DFT results

compound; space group; experiment; functional; remark; static ε_r
Sr2ScSbO6; C2/m; Sr2ScSbO6 (tetragonal): static permittivity = 12.5 (at 1 MHz); DFT (PBEsol); -; 21.1
Zn2SnO4 (zinc orthostannate); Imma; -; DFT (r2SCAN); doubtful; 14.0
ZnSiN2 (zinc silicon nitride); I-42d; -; DFT (PBEsol); -; 9.6
SrHN; I4mm; -; DFT (r2SCAN); -; 13.0